Q: What does HSE06 on r²SCAN geometries give for an In atom (bonded to 5 O; 3.85 Å from the defect) at interstitial H (charge +1; as a hydroxyl; nearest metals Zn at 2.6 Å, In at 2.7 Å, In at 2.8 Å, Ga at 3.2 Å and Ga at 3.2 Å) in InGaZnO4 (amorphous, low density, 5.53 g/cm³) (remark: such values missed their lab check, which had only other elements; a learned potential made the glass; includes a lasting rearrangement of the glass)?
A: The ¹¹⁵In NMR quadrupolar coupling parameter C_Q is -135 MHz.